Formula; Space group; Method; Result; observed
Sr3FeSbO7; I4mm, No. 107; r2SCAN+U; "ρ 5.58 g/cm^3; energy relative to competing phases 36 meV atom⁻¹"; -
Fr4SnTe4; P-43n, No. 218; r2SCAN+rVV10; mean atomic volume 52.5 Å³ per atom; -
alpha-moly disilicide; I4/mmm, No. 139; r²SCAN; ΔH_f -0.47 eV/atom; formation enthalpy -131.8 kJ/mol (tetragonal, 298 K)
CdZnSnSb2Te; P3m1, No. 156; r2SCAN+rVV10; magnetic moment 0.00 μ_B/atom; -
CuFeBr4; P-42c, No. 112; r2SCAN+U+rVV10; magnetic moment 0.00 μ_B/atom; -
Mn4C3N; P-6m2, No. 187; r²SCAN; magnetic moment 0.00 μ_B/atom; -
GdTa3O9; P2_1/m, No. 11; HSE; calculated minimum vertical gap between the valence and conduction bands 5.05 eV; -
CuFeO3; P6_3/mmc, No. 194; r2SCAN+U; "rigidity modulus 63 GPa; Young's modulus E 169 GPa"; -